First-principles data

Task: estimate the RPBE result for a lone tungsten adatom on a pseudomorphic Pt monolayer film on Ru(0001) (remark: not checked against measurements; the added element's arrangement is assumed).
Answer: surface migration energy by the hopping mechanism, easiest direction 0.351 eV and exchange-mechanism migration barrier of the adatom at the surface 0.796 eV

Task: estimate the r2SCAN+rVV10 result for a lone molybdenum adatom on a pseudomorphic Pt monolayer film on W(110) (remark: not checked against measurements; functionals disagree on its spin; the added element's arrangement is assumed).
Answer: surface migration energy by the hopping mechanism, easiest direction 0.495 eV

Q: What does r2SCAN+rVV10 give for a single Cu adatom on Cu(110) under 3% of biaxial compression (remark: not checked against measurements)?
A: The surface migration energy by the hopping mechanism, easiest direction is 0.248 eV and the hopping diffusion barrier along the second easiest direction is 1.207 eV.

Task: estimate the GGA-PBEsol result for isolated Ir_ad on Ta(110) (biaxial tension, ε = 1.5%) (remark: not checked against measurements).
Answer: surface migration energy by the hopping mechanism, easiest direction 0.827 eV

Task: estimate the RPBE result for a single Mo adatom on Mo(110) with Ti in a quarter of its top layer (remark: not checked against measurements; the added element's arrangement is assumed).
Answer: surface migration energy by the hopping mechanism, easiest direction 1.106 eV